Calculated properties

According to r2SCAN, LaInSb2 (space group Cmcm) has a volume of 32 Å3/atom.
According to r2SCAN, Sr2H2(BH4)Br (space group R3m) has a volume of 16 Å3/atom.
According to r2SCAN, SrZn(SeCN)4 (space group #120) has a volume of 24 Å3/atom.
At the r2SCAN level, Cs2PdCl4F (space group #65) shows a volume of 31 Å3/atom.